- m-HfO2, tungsten–calcium defect pair (W_Hf–Ca_Hf), charge -2, spin 1, about C1 symmetry, nucleus: Hf with 7 O at 2.04 to 2.24 Å, 3.4 Å from the atom with the most spin: HSE06 site spin magnetisation (Voronoi-cell integration) 0.006 electrons, d-orbital spin population in the atom's PAW sphere 0.005 electrons
- wurtzite AlN in P63mc, Sc on Al's site next to interstitial N, charge +1, spin 1, about Cs symmetry, nucleus: Sc with 6 N at 2.02 to 2.55 Å, part of the defect, 2.14 Å from the atom with the most spin: PBEsol on HSE06 geometries site spin magnetisation (Voronoi-cell integration) 0.078 electrons